DFT results

Compound	Case	Method	Largest ∠F–Mo–F [degrees]
gaseous MoF5Cl⁻	doublet, anion of: chloropentafluoromolybdenum	ωB97X-D3(BJ)	180